Calculated properties

| Crystal | Symmetry | System | Theory | Result |
|---|---|---|---|---|
| LiFeAs | - | (100)-oriented film, with a thickness of about 8 Å | DFT-PBEsol | workfunction 4.17 eV |
| Al5PAs3Sb | Cm | - | DFT-PBEsol | lowest Γ-point phonon frequency excluding acoustic modes (imaginary reported as negative) 60.99 1/cm |